First-principles data

At the r2SCAN meta-GGA level, RuSi (Pm-3m) (in biaxial tension in (100), equal strains in the plane, free along its normal) shows a strain along the plane normal under 0.8% biaxial strain of -0.4 %, a strain along the plane normal under 2% biaxial strain of -1.0 %, a strain along the plane normal under 4% biaxial strain of -1.8 % and a strain along the plane normal under 6% biaxial strain of -2.5 %.